ZnCoS2 (P3m1) | r2SCAN meta-GGA | formation energy per atom -0.72 eV per atom